Compound	Space group	System	Theory	Remark	Result
reaction Al(N(CH3)2)(iPr-amd)* → Al(iPr-amd)* + N(CH3)2* on Al-terminated θ-CuAl2(001)	-	iPr-amd: N,N'-diisopropylacetamidinate	RPBE//rev-vdW-DF2	the top lies below the separated reactants or products	E_a from the adsorbed reactant 0.84 eV
amorphous silicon oxycarbide with 9% C and no H (modelled as Si42C10O64)	-	reaction Si-C + H2O → Si-OH + H-C of one molecule with one Si-C bond, at one 1.89 Å bond picked as typical, with the attacked Si bonded to 2 O and 2 C, and the leaving C to 4 Si at angles of 84°, 103° and 112° to the bond	transition-state theory on r2SCAN+rVV10	not checked against measurements; the glass is a bond-switching model; no tunnelling or back reaction	decadic logarithm of the kinetic prefactor in s⁻¹ with the zero-point vibrational term at 900 °C 12.6
diamond-cubic Ge	Fd-3m	Sb on Ge's site, charge +1, no free-carrier scattering, 1e20 defects/cm³, 300 K, relaxation-time approximation	PBEsol (partly with r2SCAN force constants) + T-matrix and Boltzmann transport	the same calculation in r2SCAN missed its lab check on dopants that give free carriers; the host's gap nearly or wholly closes in this functional	frequency below which phonons contribute 50% of κ_L 1.1 THz; MFP at the 50% point of the phonon thermal conductivity accumulation function 620 nm
C11b MoSi2 (112)[1-10] symmetric tilt GB with Ta on Mo sites	-	solute coverage 1.22 atoms/nm²	r2SCAN + Landauer transport	this method missed its lab check on pure metals' clean boundaries; may not be converged; sensitive to the cell, as the crystal has few channels	ΔRA relative to the clean boundary 6.1 fΩ m²; RA 20.9 fΩ m²; mean electron reflectivity 73.1 %; area-normalised Landauer conductance, G/A 0.03492 ×10¹⁵ S/m²